Calculated properties

Q: What does LDA give for CsRbAs₂H₂ in #8 (remark: doubtful: it includes the strain energy of another functional's geometry)?
A: The enthalpy of mixing ΔH_mix from the C2/m end members CsAsH and RbAsH is 5.408 meV/atom.